Simulation summary

Within DD-r2SCANH, a neutral gold-on-rubidium antisite defect in ordered Rb0.5K1.5AuP (Pm, #6) (32-site supercell) is found to have a calculated max. energy gap near E_F of 2.011 eV and a calculated highest occupied to lowest unoccupied eigenvalue gap of 2.011 eV.